Computed values

Q: What does DD-PBE0 + transition-state theory with r2SCAN prefactors give for H_i defect in amorphous In-Ga-Zn oxide, cation ratio In:Ga:Zn = 1:2:1 (averaged over samples) (remark: a learned potential made the glass; the activation energy is too high, to judge by measurements)?
A: The log10 of the defect's diffusivity in cm²/s (at 100 °C, Fermi level at the conduction band minimum, with trapping at charge -1) is -20.1, the log10 of the defect's diffusivity in cm²/s (at 200 °C, Fermi level at the conduction band minimum, with trapping at charge -1) is -16.2, the log10 of the defect's diffusivity in cm²/s (at 300 °C, Fermi level at the conduction band minimum, with trapping at charge -1) is -13.6 and the log10 of the defect's diffusivity in cm²/s (at 400 °C, Fermi level at the conduction band minimum, with trapping at charge -1) is -11.9.

Task: estimate the DD-PBE0 + transition-state theory with r2SCAN prefactors result for interstitial H in amorphous In-Si-O with an In/Si atomic ratio of 5/1 (155-atom supercell, sample 6) (remark: a learned potential made the glass; the activation energy is too high, to judge by measurements on In-Ga-Zn oxides).
Answer: log10 of the defect's diffusivity in cm²/s (charge +1, at 100 °C) -22.7, log10 of the defect's diffusivity in cm²/s (charge +1, at 200 °C) -18.3, log10 of the defect's diffusivity in cm²/s (charge +1, at 300 °C) -15.4 and log10 of the defect's diffusivity in cm²/s (charge +1, at 400 °C) -13.3

Q: What does HISS + transition-state theory with r2SCAN prefactors give for an O vacancy in amorphous Ga-Zn oxide (Ga:Zn = 1:5) (150-atom sample no. 6) (remark: a learned potential made the glass; not checked against measurements; corrected for the glass's own relaxation)?
A: The log10 of the defect's diffusivity in cm²/s (charge +2, at 100 °C) is -22.5, the log10 of the defect's diffusivity in cm²/s (charge +2, at 200 °C) is -17.5, the log10 of the defect's diffusivity in cm²/s (charge +2, at 300 °C) is -14.3 and the log10 of the defect's diffusivity in cm²/s (charge +2, at 400 °C) is -12.0.

Task: estimate the HSE06 (relaxed in HSE06) + transition-state theory with r2SCAN prefactors result for interstitial H in amorphous In-Ga oxide (In:Ga = 1:2) (180-atom sample no. 2) (remark: a learned potential made the glass; the activation energy is too high, to judge by measurements).
Answer: log10 of the defect's diffusivity in cm²/s (charge +1, at 100 °C) -16.8, log10 of the defect's diffusivity in cm²/s (charge +1, at 200 °C) -13.7, log10 of the defect's diffusivity in cm²/s (charge +1, at 300 °C) -11.6 and log10 of the defect's diffusivity in cm²/s (charge +1, at 400 °C) -10.2

Q: What does HSE06 (relaxed in HSE06) + transition-state theory with r2SCAN prefactors give for interstitial H in amorphous In-Ti-O with an In/Ti atomic ratio of 5/1 (averaged over samples) (remark: a learned potential made the glass; the activation energy is too high, to judge by measurements on In-Ga-Zn oxides)?
A: The log10 of the defect's diffusivity in cm²/s (at 100 °C, Fermi level at the conduction band minimum, with trapping at charge -1) is -18.4, the log10 of the defect's diffusivity in cm²/s (at 200 °C, Fermi level at the conduction band minimum, with trapping at charge -1) is -14.7, the log10 of the defect's diffusivity in cm²/s (at 300 °C, Fermi level at the conduction band minimum, with trapping at charge -1) is -12.4 and the log10 of the defect's diffusivity in cm²/s (at 400 °C, Fermi level at the conduction band minimum, with trapping at charge -1) is -10.7.

Task: estimate the DD-PBE0 + transition-state theory with r2SCAN prefactors result for interstitial H in amorphous In-Zn-O with an In/Zn atomic ratio of 5/1 (174-atom supercell, sample 7) (remark: a learned potential made the glass; the activation energy is too high, to judge by measurements).
Answer: log10 of the defect's diffusivity in cm²/s (charge +1, at 300 °C) -11.5 and log10 of the defect's diffusivity in cm²/s (charge +1, at 400 °C) -10.1

Task: estimate the HSE06 + transition-state theory with r2SCAN prefactors result for interstitial H in amorphous In-Ge-O with an In/Ge atomic ratio of 5/1 (averaged over samples) (remark: a learned potential made the glass; the activation energy is too high, to judge by measurements on In-Ga-Zn oxides).
Answer: log10 of the defect's diffusivity in cm²/s (at 100 °C, Fermi level at the conduction band minimum, with trapping at charge -1) -16.7, log10 of the defect's diffusivity in cm²/s (at 200 °C, Fermi level at the conduction band minimum, with trapping at charge -1) -13.5, log10 of the defect's diffusivity in cm²/s (at 300 °C, Fermi level at the conduction band minimum, with trapping at charge -1) -11.5 and log10 of the defect's diffusivity in cm²/s (at 400 °C, Fermi level at the conduction band minimum, with trapping at charge -1) -10.1

Task: estimate the r2SCAN + transition-state theory result for interstitial H in amorphous In-W-Zn oxide (In:W:Zn = 3:1:2) (155-atom sample no. 3) (remark: a learned potential made the glass; the activation energy is too high, to judge by measurements on In-Ga-Zn oxides).
Answer: log10 of the defect's diffusivity in cm²/s (at 100 °C, Fermi level at the conduction band minimum, with trapping at charge -1) -18.1, log10 of the defect's diffusivity in cm²/s (at 200 °C, Fermi level at the conduction band minimum, with trapping at charge -1) -14.6, log10 of the defect's diffusivity in cm²/s (at 300 °C, Fermi level at the conduction band minimum, with trapping at charge -1) -12.4 and log10 of the defect's diffusivity in cm²/s (at 400 °C, Fermi level at the conduction band minimum, with trapping at charge -1) -10.8

Task: estimate the HISS + transition-state theory with r2SCAN prefactors result for H_i in a-InGaZnO$_{4}$ (quench rate 3 K/ps) (averaged over samples) (remark: a learned potential made the glass; the activation energy is too high, to judge by measurements).
Answer: log10 of the defect's diffusivity in cm²/s (charge +1, at 100 °C) -18.3, log10 of the defect's diffusivity in cm²/s (charge +1, at 200 °C) -14.8 and log10 of the defect's diffusivity in cm²/s (charge +1, at 300 °C) -12.5

Q: What does HSE06 (relaxed in HSE06) + transition-state theory with r2SCAN prefactors give for V_O in a-In-Zn-O (In:Zn = 1:1) (162-atom supercell, sample 3) (remark: a learned potential made the glass; not checked against measurements; corrected for the glass's own relaxation)?
A: The log10 of the defect's diffusivity in cm²/s (charge +2, at 100 °C) is -16.6, the log10 of the defect's diffusivity in cm²/s (charge +2, at 200 °C) is -13.6 and the log10 of the defect's diffusivity in cm²/s (charge +2, at 300 °C) is -11.7.

Q: What does HISS + transition-state theory with r2SCAN prefactors give for V_O in a-Ga-Zn-O (Ga:Zn = 1:2) (156-atom supercell, sample 7) (remark: a learned potential made the glass; not checked against measurements; corrected for the glass's own relaxation)?
A: The log10 of the defect's diffusivity in cm²/s (at 100 °C, Fermi level at the conduction band minimum, with trapping at charge 0) is -31.5.

Task: estimate the HSE06 + transition-state theory with r2SCAN prefactors result for H_i defect in amorphous In-Ga-Zn oxide, cation ratio In:Ga:Zn = 3:2:1 (averaged over samples) (remark: a learned potential made the glass; the activation energy is too high, to judge by measurements).
Answer: log10 of the defect's diffusivity in cm²/s (at 100 °C, Fermi level at the conduction band minimum, with trapping at charge -1) -17.0

Task: estimate the DD-PBE0 + transition-state theory with r2SCAN prefactors result for H_i defect in amorphous In-Ga-Zn oxide, cation ratio In:Ga:Zn = 4:1:1 (174-atom supercell, sample 1) (remark: a learned potential made the glass; the activation energy is too high, to judge by measurements).
Answer: log10 of the defect's diffusivity in cm²/s (charge +1, at 100 °C) -21.9 and log10 of the defect's diffusivity in cm²/s (charge +1, at 200 °C) -17.4